Simulation summary

Crystal & Space group & Case & Theory & Result \\
\hline
CaMg6La & P-6m2 & - & MACE-MPA-0 (machine-learned potential) & arithmetic mean of the Voigt and Reuss shear moduli 5.80 GPa; Young's modulus (Voigt–Reuss–Hill average) 16.32 GPa; elastic constant C11 33.19 GPa; elastic constant C12 32.41 GPa; elastic constant C13 15.96 GPa; elastic constant C33 69.03 GPa \\
PtSeBr & C2/m & - & TPSSh & theoretical electronic band gap 1.86 eV \\
Be4Zn2Se5Te & P3m1 & -0.5% biaxial strain in the (0001) plane & DFT-PBEsol & elastic strain energy 0.513 meV atom⁻¹; ⟨σ_∥⟩ (tension positive) -0.771 GPa \\
CdZn4SeTe4 & Imm2 & - & DFT-PBEsol & m_e* 0.08 m0 \\
GdPdBi & P42/mmc & - & DFT-PBEsol & total magnetic moment per atom 2.39 μB/atom \\
Fe2PtNi5 & Cmmm & - & WC & density of states within about 0.2 eV of the Fermi energy 0.729 states/eV per atom; degree of spin polarisation around E_F -57.92 %; maximum local spin moment 2.893 μB \\
H4CoO2F2 & C2/m & - & hybrid DFT (HSE06) & total magnetic moment per atom 0.33 μB/atom \\
K3SbO4 & Imm2 & - & SevenNet-l3i5+D3(BJ) (machine-learned potential) & mean atomic volume 22.0 Å³/atom \\
Mn6SiC2F6 & P-31m & - & hybrid DFT (HSE06) & theoretical electronic band gap 0.00 eV \\
Ba2Ag2Zn4GaPb & C2 & -2.4% uniaxial strain along [010] & DFT-PBEsol & density of states within about 0.2 eV of the Fermi energy 0.454 states/eV per atom; elastic strain energy 1.833 meV atom⁻¹; uniaxial stress (tension positive) -1.144 GPa \\
Si7C3 & Cm & - & DFT-PBEsol & heat of formation 0.25 eV atom⁻¹ \\
Y6AsP4Bi & C2/m & +1.6% uniaxial strain along [001] & DFT (r2SCAN) & distance from Y to its farthest first-shell neighbor 3.042 angstrom; mean lateral strain ε_lat -0.378 % \\